Computed values

| Formula | System | Theory | IAO partial charge of Pb [e] | Mean intrinsic atomic orbital charge per catecholate ligand [e] |
|---|---|---|---|---|
| [Pb(C6H4O2)2]²⁻ dianion in the aqueous phase | distorted seesaw, singlet, ligand bound by 4 phenolic O; ligand, in any protonation state: catecholate | ωB97M-V/SMD//B3LYP-D4 with no outer waters | 1.09 | -1.54 |